Computed values

* surface of amorphous HfO$_{2}$, initially bare, where 0.8 O per nm² are each replaced by 2 Cl, recoil ejection of Cl from the surface, one trajectory with 7.342 eV imparted along the outward normal to Cl lying 0.44 Å below the uppermost atom and held to the surface by 2 Cl-Hf bonds, 1.19 nm² surface cell at 0 K: r2SCAN molecular dynamics (remark: the fragment may still share charge with the slab where its flight was stopped; a learned potential made the glass) kinetic energy of the Cl along the normal (at 8.53 fs) 6.69 eV, kinetic energy of the Cl along the normal (at 17.82 fs) 5.54 eV, kinetic energy of the Cl along the normal (at 26.27 fs) 4.64 eV, kinetic energy of the Cl along the normal (at 37.38 fs) 3.75 eV, kinetic energy of the Cl along the normal (at 49.59 fs) 3.07 eV, kinetic energy of the Cl along the normal (at 62.9 fs) 2.55 eV